First-principles data

PET-OMat-S (machine-learned potential) run on tetragonal LaCo12 (I4/mmm) finished: volume = 12.6 Å³/atom
EAM (force field) run on orthorhombic Co3Pd (Pmmn) finished: volume = 12.2 Å³/atom
HISS run on tetragonal Ru2CoPt4Al (P4/mmm), same cell size and shape as Ru2CoPt4Cu finished: calculated band gap = 0.00 eV
HSE06 run on Ti2Fe2RhPdAl2 (P-4m2) (remark: doubtful) finished: net magnetic moment = 0.12 μB/atom
PET-OMat-S (machine-learned potential) run on Ti2WAl2 (C2/m), at 15 GPa finished: volume = 14.7 Å³/atom
WC run on orthorhombic InAlPSb (Pmmm) finished: density of states within about 0.2 eV of the Fermi level = 0.502 states/eV per atom
r2SCAN+SOC run on monoclinic Pd2AlGe (P2_1/c), same cell size and shape as Pd2AlSn finished: calculated band gap = 0.00 eV
r2SCANh run on Ge2SnO4 (C2/m) finished: calculated smallest direct gap = 3.367 eV
r2SCAN run on orthorhombic TaTiP (Pnma) finished: formation energy = -0.99 eV/atom
SOGGA run on tetragonal HfTiCoIn (P4mm), [110] axis strained uniaxially by +1% finished: density of states within about 0.2 eV of the Fermi level = 1.229 states/eV per atom, mean Fermi velocity = 2.022 10⁵ m/s, spin polarisation near the Fermi level = -6.82 %, largest spin moment on one atom = 0.185 μB
PET-OMat-S (machine-learned potential) run on hexagonal FeCuSi (P6_3/mmc) (remark: not the ground state) finished: shear modulus (Hill average) = 34.70 GPa, Young's modulus (Hill average) = 96.67 GPa, elastic constant C11 = 219.7 GPa, elastic constant C12 = 199.0 GPa, elastic constant C13 = 58.48 GPa, elastic constant C33 = 290.9 GPa
PBEsol run on rhombohedral MgCd4S3Se2 (R3m) finished: calculated smallest direct gap = 0.737 eV
PBEsol run on Li8WSe3O16 (P2) (remark: doubtful) finished: hole mass (harmonic mean over directions) = 3.790 m_e
SCAN+rVV10 run on tetragonal TiAuIn2 (P4/mmm) finished: density of states within about 0.2 eV of the Fermi level = 0.509 states/eV per atom, mean Fermi velocity = 4.731 10⁵ m/s
r2SCAN run on Sb2S3, sheet (remark: doubtful: the cells may differ in a second way, such as a distortion that only some of them made, so their differences needn't come from the stated change) finished: height between the outermost atoms = 6.830 Å, lattice constant b = 9.290 Å
HSE06 run on tetragonal Fe5CoRh2 (I4/mmm), biaxial ε_∥ = -1.5%, (001) plane finished: calculated band gap = 0.00 eV
LDA run on cubic Sr2MnNbO6 (Fm-3m) finished: net magnetic moment = 0.31 μB/atom
r2SCAN run on cubic CaAs (F-43m) finished: formation energy = -0.38 eV/atom
PET-MAD-S 1.6 (machine-learned potential) run on cubic Pd3Al (Pm-3m) finished: volume = 14.6 Å³/atom
r2SCAN run on monoclinic Ca2CdO3 (C2/c) finished: volume = 13.6 Å³/atom
AM05 run on orthorhombic CoPt2 (Immm), parallel (FM) spin order finished: net magnetic moment = 0.88 μB/atom
vdW-DF3-opt1 run on orthorhombic CaLi4P2 (Cmmm) (remark: doubtful: it includes the strain energy of another functional's geometry) finished: formation energy = -0.66 eV/atom
PBEsol run on trigonal Ag2CdSTe (P3m1), same cell size and shape as Na2CdSTe finished: mean distance to the nearest neighbour = 2.692 Å, mean distance from the Ag site to its first shell of neighbours = 2.949 Å
PBEsol run on tetragonal V3As2 (P4/m), ε_biax = -4.5% in the (110) plane, all other strains zero (remark: doubtful) finished: energy relative to the unstrained cell = 78.04 meV/atom
HSE06 run on wolframite-type ScTaO4 (P2/c), +1.2% uniaxial strain along [010] finished: longest distance from Ta to its first shell of neighbours = 2.133 Å
PBEsol run on orthorhombic PdNi3 (Imm2), ISPIN = 1 finished: volume = 11.5 Å³/atom
HSE06 run on trigonal AgScSe2 (P3m1) finished: calculated smallest direct gap = 2.457 eV, hole mass (harmonic mean over directions) = 0.346 m_e
MACE-MPA-0 (machine-learned potential) run on tetragonal LaPd6Bi (P4/mmm) finished: formation energy = -0.52 eV/atom
PET-MAD-S 1.6 (machine-learned potential) run on orthorhombic Cu2CdTiSe2Te2 (Fmm2) finished: volume = 25.9 Å³/atom
r2SCANh run on In7Te10 (R32), +0.75% biaxial strain in the (0001) plane finished: calculated smallest direct gap = 1.875 eV
HSE06 run on Ba3Hf2S7 (I4/mmm) finished: volume = 26.2 Å³/atom
PBEsol run on rhombohedral ZrMnZn3Hg (R3m), [0001] axis strained uniaxially by +0.8% finished: calculated band gap = 0.00 eV